Simulation summary

N2H4 adsorbed on α-quartz SiO2(0001) with 9.7 geminal silanols per nm², coverage 0.70 per nm², intact / r2SCAN+rVV10 / adsorbate charge state from Bader charge analysis (net charge, electron gain negative) 0.09 e / ΔE_vac on adsorption -0.75 eV
Ti(NH3)F adsorbed on the N/Ti-terminated TiN(100) surface / rev-vdW-DF2 / sum of net atomic Bader charges over the adsorbate 0.34 e / Δφ on adsorption at 1.07 nm² per adsorbate -0.63 eV / wavenumber of the stiffest harmonic adsorbate mode 3364 cm^-1